crystal	case	theory	remark	result
Cl_O in amorphous In-Ga-Zn-O (In:Ga:Zn = 2:1:2)	at an O site originally bonded to Zn at 1.98 Å, In at 2.08 Å, In at 2.09 Å, Fermi level at the conduction band minimum, against ½Cl2 and ½O2	r2SCAN	a learned potential made the glass; not checked against measurements; one site in one model; in a larger cell the conduction band may take its electrons; the ion has left its site, so it's more like an interstitial near a neutral vacancy	charged-state formation energy (q = -1) 2.20 eV
Pt(PF3)4* → Pt(PF3)3* + PF3* on Si-terminated PtSi(011) (lattice parameters b < a < c)	-	rev-vdW-DF2	DFT didn't follow the whole path	platinum-phosphorus distance in the activated complex (bond being broken) 2.44 Å; modulus of the imaginary harmonic frequency of the transition structure on a rigid slab 57 cm^-1; Bader charge on the adsorbate in the transition state (net) 0.00 e; ZPE correction to the forward barrier -0.03 eV
Mo-doped ZnO (P63mc, 6.25% of Zn sites substituted, 2.6×10²¹ cm⁻³)	periodic array of neutral dopants, at the undoped r2SCAN lattice, no spin-orbit coupling	LAK on r2SCAN geometries	the same calculation in HSE06 missed its lab check	m_opt,∥c (undoped host, RBA, matched electron concentration) 0.567 mₑ; Drude effective mass transverse to the c axis of the dopant-free host with the same number of electrons in rigid bands 0.586 mₑ
H2 adsorbate on the Co/Si-terminated CoSi(100) facet	-	RPBE//rev-vdW-DF2	the same calculation in rev-vdW-DF2 missed its lab check	adsorption energy E_ads (negative = bound) -0.44 eV
wurtzite AlN alloyed with Mg and Sn at 8.33% and 8.33% of the cation sites, respectively	stress-free, one quasi-random Al40Mg4Sn4N48 cell, single domain	r2SCAN+rVV10	-	e33^clamped-ion -0.40 C m⁻²; ion-relaxation contribution to e33 2.04 C m⁻²; unrelaxed-ion elastic constant C33 444 GPa
NaCl-type MgO	(111) film at -1% biaxial strain, space group R-3m	r2SCAN+rVV10	not checked against measurements	O contribution to the valence band maximum 0.98; fraction of O character at the bottom of the conduction band 0.51; fraction of Mg character at the bottom of the conduction band 0.49
homogeneous gas reaction in which Pt(PF3)3 oxidatively adds HCl to afford PtHCl(PF3)3	-	ωB97X-D3(BJ)	the path may end in a higher isomer of the product	charge on the platinum centre in the product by Hirshfeld partitioning 0.12 e
the intermediate in the aqueous cleavage of the Si-O bond of Si(CH3)-O at a corner of the cage Si4O6, whose other corners bear H (a cluster model of a low-k organosilicate) by OH⁻	3 further explicit waters, etchant at 1 mol/L, associative path; at this point: adduct	B3LYP-D4/C-PCM	-	Si–O_LG distance (LG: leaving group) 1.953 Å